{"compound": "Ag2HfIrO5", "space_group": "Cmc21", "method": "r2SCAN meta-GGA", "remark": "the magnetic order is undecided", "largest atomic moment [μB]": 0.66, "magnetisation [T]": 0.00, "size of the spin polarisation at Fermi level [%]": 0.00, "lead of parallel spins over the best other order [meV per magnetic atom]": -3}
{"compound": "Co3TiS5", "space_group": "P-6m2", "method": "r²SCAN+rVV10", "net moment [μB per atom]": 0.0}
{"compound": "Pb2PdSe", "space_group": "R-3m, No. 166", "method": "HSE06 with spin-orbit coupling", "narrowing of HSE06's band gap by spin-orbit coupling [eV]": 0.00, "band gap by HSE06 without spin-orbit coupling [eV]": 0.00}
{"compound": "CsBiMoSe5", "space_group": "P1", "method": "r2SCAN meta-GGA", "energy of formation [eV per atom]": -0.7}
{"compound": "CoMoP5Pd3", "space_group": "Pnma, No. 62", "method": "r²SCAN+rVV10", "volume [Å³ per atom]": 15}
{"compound": "Au4S", "space_group": "P-1", "method": "r²SCAN+rVV10", "energy of formation [eV per atom]": 0.0}
{"compound": "Li6TiSi", "space_group": "P4/nmm", "method": "r2SCAN meta-GGA", "volume [Å³ per atom]": 18}
{"compound": "AlN5Sr3W", "space_group": "P21/c, No. 14", "method": "r2SCAN meta-GGA", "energy of formation [eV per atom]": -1.2}
{"compound": "AlCMn3(3 1 0) surface", "space_group": "Pm-3m, No. 221", "method": "r2SCAN meta-GGA", "surface energy [J/m²]": 1.9}
{"compound": "Co2O8Zn5", "space_group": "R3m, No. 160", "method": "r²SCAN+U", "density [g/cm³]": 5.67, "energy above competing phases [meV/atom]": 127}
{"compound": "La2ScN3", "space_group": "C2/m", "method": "r2SCAN meta-GGA", "volume [Å³ per atom]": 16}
{"compound": "B29Ba5O4", "space_group": "C2, No. 5", "method": "r2SCAN meta-GGA", "density [g/cm³]": 4.32, "energy above competing phases [meV/atom]": 9, "cohesive energy [eV/atom]": 6.20}